Simulation summary

r²SCAN+rVV10 gives single Hf atom on unsupported 1H-phase MoSe₂ monolayer with one substitutional O at an upper-face Se site (at the first-order saddle point of the penetration path) (remark: the highest hop lies on one face, not in the crossing) a z − z_mid, with z_mid the mid-plane of the sheet of -2.57 angstrom, a Q_B(Hf) of 1.44 e, a μ_Hf (Hirshfeld) of 0.48 μB, a net spin magnetization of 2 μB, a shortest Hf-Se distance of 2.38 angstrom and a shortest Hf-Mo distance of 2.70 angstrom.